Calculated properties

With r2SCAN+rVV10, we obtain for the reaction Mo(MeCp)(CO)2(NO) → O* + C8H7MoNO2* (Mo(MeCp)(CO)2(NO) = dicarbonyl(methylcyclopentadienyl)(nitrosyl)molybdenum) at a full inhibitor layer of acetic acid (bound by AcOH → C2H3O* + O* + ½ H2; 3.9 per nm²) on bare Mo(110) (1.54 nm² cell) (remark: not checked against measurements; from a constrained structure, not a true saddle) an ETS relative to the separated reactants of -1.70 eV and a shift of the transition-state energy by the inhibitor, inhibited less uninhibited surface, each at its best site of 5.07 eV.